W2MoO9 (Cmmm) by DFT (PBE) -> Debye temperature from elastic constants 592.6 K
bcc Nb by PET-OMat-S (machine-learned potential) -> C$_{11}$ 219.5 GPa, C$_{12}$ 144.8 GPa, C$_{44}$ -7.58 GPa [experiment: C11 247 GPa (bcc), C12 129 GPa (bcc), C44 29.3 GPa (single crystal, 298 K)]